Compound  Symmetry  System  Functional  Remark  Result
hexagonal Fe$_{3}$Sn  -  isolated Mn impurity  r²SCAN  it replaces Fe; with a chemical potential of 0.0 eV for the replaced atom  solution energy relative to the elemental solute -0.07 eV
Ta4N5  I4/m  dilute Sr solute on Ta's site  r²SCAN  with a chemical potential of -1.7 eV for the replaced atom  solution energy relative to the elemental solute 1.52 eV
CaRuO3  Pnma  dilute Mo solute  r²SCAN  it replaces Ru; with a chemical potential of -1.4 eV for the replaced atom  solution energy relative to the elemental solute -4.83 eV
Ca$_{2}$RhCu$_{3}$  R$\bar{3}$m  isolated Ba impurity  r²SCAN  it replaces Ca; with a chemical potential of -0.38 eV for the replaced atom  solution energy relative to the elemental solute 0.62 eV
TaB  Cmcm  isolated Al impurity  r²SCAN  it replaces Ta; with a chemical potential of -1.28 eV for the replaced atom  solution energy relative to the elemental solute 1.03 eV
Ca$_{3}$Rh$_{8}$B$_{6}$  Fmmm  isolated Cu impurity  r²SCAN  it replaces Rh; with a chemical potential of -0.71 eV for the replaced atom  solution energy relative to the elemental solute 0.77 eV
ErMnNi$_{4}$  F$\bar{4}$3m  isolated Sn impurity  r²SCAN  it replaces Mn; with a chemical potential of -0.41 eV for the replaced atom  solution energy relative to the elemental solute -0.46 eV
SrPdBi  Pnma  isolated Al impurity  r²SCAN+rVV10  it replaces Bi; with a chemical potential of -0.84 eV for the replaced atom  solution energy relative to the elemental solute -0.19 eV
NaCl-type SnTe  -  isolated Co impurity  r²SCAN+rVV10  it replaces Sn; with a chemical potential of -0.49 eV for the replaced atom  solution energy relative to the elemental solute 0.96 eV
A15 Ti$_{3}$Sb  -  isolated Ni impurity  r²SCAN  it replaces Sb; with a chemical potential of -1.78 eV for the replaced atom  solution energy relative to the elemental solute -0.12 eV
zeta-Mn$_{2}$N  -  dilute Hf dopant on a Mn site  r²SCAN  with a chemical potential of -0.04 eV for the replaced atom  solution energy relative to the elemental solute -1.03 eV
Ba$_{2}$IrO$_{4}$  I4/mmm  isolated Si impurity  r²SCAN  it replaces Ir; with a chemical potential of -0.37 eV for the replaced atom  solution energy relative to the elemental solute -6.22 eV
L10 NiCu  P4/mmm  isolated Sn impurity  r²SCAN  it replaces Cu; with a chemical potential of 0.0 eV for the replaced atom  solution energy relative to the elemental solute -0.42 eV
tetragonal Fe2B  I4/mcm  dilute Ru solute  r²SCAN  it replaces Fe; with a chemical potential of -0.19 eV for the replaced atom  solution energy relative to the elemental solute 0.12 eV
W$_{2}$C  Pbcn  isolated Al impurity  r²SCAN  it replaces W; with a chemical potential of 0.0 eV for the replaced atom  solution energy relative to the elemental solute 0.29 eV
SrRuO3  R-3c  dilute Co solute  r²SCAN  it replaces Ru; with a chemical potential of -1.2 eV for the replaced atom  solution energy relative to the elemental solute -1.98 eV
Sc5Ge3  P63/mcm  dilute Sb solute  r²SCAN  it replaces Ge; with a chemical potential of -2.45 eV for the replaced atom  solution energy relative to the elemental solute -2.50 eV
KSbO3-type La$_{3}$Ir$_{3}$O$_{11}$  -  isolated Mo impurity  r²SCAN  it replaces Ir; with a chemical potential of -0.71 eV for the replaced atom  solution energy relative to the elemental solute -5.04 eV
TiV$_{3}$N$_{4}$  Pm$\bar{3}$m  isolated Cu impurity  r²SCAN  it replaces V; with a chemical potential of -1.68 eV for the replaced atom  solution energy relative to the elemental solute 1.79 eV
ZrIn$_{3}$  I4/mmm  isolated Mn impurity  r²SCAN  it replaces In; with a chemical potential of -0.13 eV for the replaced atom  solution energy relative to the elemental solute 0.45 eV
rhombohedral Bi  -  isolated Ru impurity  r²SCAN+rVV10  it replaces Bi  solution energy relative to the elemental solute 2.23 eV; E$_{sol}$ at the solubility limit 2.23 eV; ΔV on adding the solute -32.1 Å³ per solute atom
G-phase Ti$_{6}$Ni$_{16}$Si$_{7}$  -  isolated La impurity  r²SCAN  it replaces Ti; with a chemical potential of -1.59 eV for the replaced atom  solution energy relative to the elemental solute 0.55 eV
CaAg$_{2}$Ge$_{2}$  I4/mmm  isolated As impurity  r²SCAN  it replaces Ge; with a chemical potential of -0.09 eV for the replaced atom  solution energy relative to the elemental solute -0.62 eV
La2BiO2  I4/mmm  dilute Co solute  r²SCAN  it replaces Bi; with a chemical potential of -1.52 eV for the replaced atom  solution energy relative to the elemental solute 1.59 eV
Pd$_{4}$S  P$\bar{4}$2$_{1}$c  isolated Mn impurity  r²SCAN  it replaces Pd; with a chemical potential of -0.01 eV for the replaced atom  solution energy relative to the elemental solute -0.93 eV
L12 Ni3Pt  Pm-3m  dilute Mg solute  r²SCAN  it replaces Ni; with a chemical potential of -0.05 eV for the replaced atom  solution energy relative to the elemental solute -0.76 eV
Sn$_{3}$Ge  P$\bar{4}$m2  isolated Zr impurity  r²SCAN  it replaces Sn; with a chemical potential of 0.0 eV for the replaced atom  solution energy relative to the elemental solute 1.05 eV
HfAl$_{4}$C$_{4}$  P$\bar{3}$m1  isolated Fe impurity  r²SCAN  it replaces Al; with a chemical potential of -0.39 eV for the replaced atom  solution energy relative to the elemental solute 1.49 eV
FeB-type TiSi  Pnma  isolated Ag impurity  r²SCAN  it replaces Si; with a chemical potential of -0.59 eV for the replaced atom  solution energy relative to the elemental solute 2.00 eV
WC-type NbN  -  isolated Te impurity  r²SCAN  it replaces Nb; with a chemical potential of -1.63 eV for the replaced atom  solution energy relative to the elemental solute 5.24 eV
V$_{2}$GaC  P6$_{3}$/mmc  isolated Si impurity  r²SCAN  it replaces Ga; with a chemical potential of -0.66 eV for the replaced atom  solution energy relative to the elemental solute -0.60 eV
Cu3Ti-type Cu$_{3}$Sn  -  isolated Ta impurity  r²SCAN  it replaces Sn; with a chemical potential of 0.0 eV for the replaced atom  solution energy relative to the elemental solute 1.07 eV